compound & system & method & remark & result \\
\hline
Cl/Si(100)-(2×1) with Cl-Si-Si-Cl dimers & etch step Cl2(g) → Cl (on the site's neighbour Si) + Cl (on the site's own Si), with the surface's Si-Si (the named bond) parted (the first reaction of Cl2 near the Si-Si dimer bond of (*O)(*Si)(*SiCl)SiCl; O inserted in one of its back bonds), 1.18 nm² surface cell & transition-state theory on RPBE//r²SCAN+rVV10 & r2SCAN+rVV10 missed its lab check on barriers; another bond may react more easily & log10 of the rate of passage through the TS in s⁻¹ per free site from the gas-phase reactant at 1 Torr and 25 °C -18.1; log10 of the rate of passage through the TS in s⁻¹ per free site from the gas-phase reactant at 1 Torr and 250 °C -9.3; log10 of the rate of passage through the TS in s⁻¹ per free site from the gas-phase reactant at 1 Torr and 600 °C -4.4 \\
H/GaN(0001) (adsorbed H outside the reacting site, 1 Al atom in the nearest like top-layer site not bonded to it) & reaction NH2* + H* → NH3(g) (recombinative desorption) at two neighbouring top atoms (Ga-NH2 and Ga-H), 0.75 ML H coverage, 1.05 nm² surface cell & transition-state theory on HSE06-D3(BJ)//r²SCAN+rVV10 & r2SCAN+rVV10 missed its lab check on barriers; the products lie above the transition state; the surface rearranged as it relaxed & log10 of the rate constant in s⁻¹ from the start of the path at 700 °C 5.0; log10 of the rate constant in s⁻¹ from the start of the path at 900 °C 6.5; log10 of the rate constant in s⁻¹ from the start of the path at 1100 °C 7.6 \\
tetragonal barium titanium oxide & substitutional cobalt impurity at the barium site (Co$_{\mathrm{Ba}}$), at the chemical-potential limit giving the lowest formation energy, Δμ(Co) = 0 eV, Δμ(Ba) = -4.45 eV (elemental references) & r²SCAN with HSE06 band edges & the perfect host is probably unstable at 0 K; a lower state may be missing; not checked against measurements & defect formation energy at the valence band maximum (q = +3) -0.60 eV \\
gas-phase reaction BH2(OSiMe3) → BH + SiMe3(OH) & - & transition-state theory on ωB97M(2)//PBE0-D3(BJ) & not checked against measurements; the saddle lies below the separated products & log10(k∞/s⁻¹) at 200 °C -37.3; log10(k∞/s⁻¹) at 300 °C -28.3; log10(k∞/s⁻¹) at 400 °C -22.0 \\